Calculated properties

With r²SCAN ΔSCF, we obtain for the niobium-hydrogen pair (Nb_W–H_i) in 2H-tungsten disulphide (P63/mmc) (2H polytype, at the measured lattice, charge 0, atom: W with 1 H at 1.84 Å and 6 S at 2.39 to 2.44 Å, 1.8 Å from the defect) (remark: such values missed their lab check, which had only other elements) a W 4f core-level binding energy shift from the defect-free crystal of 0.36 eV, an initial-state W 4f binding-energy shift with respect to the pristine crystal of 0.33 eV and a screening contribution to the W 4f binding-energy shift with respect to the pristine crystal of 0.03 eV.